Calculated properties

* NbW2S3Se3, sheet: PBE (remark: doubtful) work function 5.79 eV
* Hg2Ga2SSe3, sheet, on the lattice of In2Ga2SSe3: HSE06 (remark: doubtful: this k-mesh is coarse for a metal) work function 6.41 eV
* TiSnS2Se2, sheet, on the lattice of HfSnS2Se2: HSE06 (remark: doubtful: this k-mesh is coarse for a metal) work function 6.21 eV
* SbVTe4, free-standing 2D crystal: PBE work function 5.04 eV
* CrMnS2Br2, free-standing 2D crystal: AM05 (remark: doubtful) work function 5.12 eV
* PdNb2Te6, sheet, +1.5% biaxial strain in its plane: PBEsol work function 4.72 eV
* SnHfS2Se2, free-standing 2D crystal, uniaxially strained in-plane by -1%, normal to a shortest lattice vector: PBE (remark: doubtful) work function 6.16 eV
* SnTiSe4, free-standing 2D crystal: PBEsol work function 5.77 eV
* TiSe2, free-standing 2D crystal: PBEsol work function 5.35 eV
* FeCdBr4, free-standing 2D crystal: PBEsol work function 5.19 eV
* NbBiSe4, free-standing 2D crystal, uniaxially strained in-plane by -1.5%, normal to a shortest lattice vector: PBEsol work function 5.54 eV
* SnVSe4, free-standing 2D crystal: PBE work function 5.38 eV
* IrO2, free-standing 2D crystal, both in-plane lattice constants changed by +0.5%: PBEsol work function 6.28 eV
* VTe2, free-standing 2D crystal: RPBE work function 4.41 eV
* Mo3WSeTe7, free-standing 2D crystal, both in-plane lattice constants changed by +1%: PBE (remark: doubtful) work function 3.77 eV
* GeSb2Se4, free-standing 2D crystal, uniaxially strained in-plane by +2%, normal to a shortest lattice vector: rev-vdW-DF2 (remark: doubtful) work function 5.11 eV
* ordered Ta0.75Nb0.25S2, free-standing 2D crystal, both in-plane lattice constants changed by +2%: PBEsol work function 6.07 eV
* ordered Ta2Se0.5Te0.5, free-standing 2D crystal, uniaxial strain of +2.25% in the sheet plane, transverse to the shortest primitive vector, no Poisson relaxation: PBE (remark: doubtful) work function 3.84 eV
* MoWNb2S6Se2, free-standing 2D crystal, both in-plane lattice constants changed by +0.75%: PBEsol work function 5.97 eV
* TaTe2, free-standing 2D crystal: r2SCAN work function 5.03 eV
* TeMoO6, sheet, on the lattice of WMoO6: r2SCAN (remark: doubtful) work function 9.91 eV
* TaMoSe4, sheet, +2% uniaxial strain in its plane, at right angles to a shortest lattice vector: PBEsol work function 5.50 eV
* MoNbS4, free-standing 2D crystal, both in-plane lattice constants changed by -2%: MS2 work function 6.13 eV
* LaTe3, sheet, on the lattice of ThTe3: PBEsol work function 5.49 eV